Computed values

Σ3(111) grain boundary in Cu with substitutional O at the tight site (6-fold supercell) by DFT-r2SCAN → excess volume per unit area 0.310 Å, specific GB resistivity γ 0.544 fΩ m²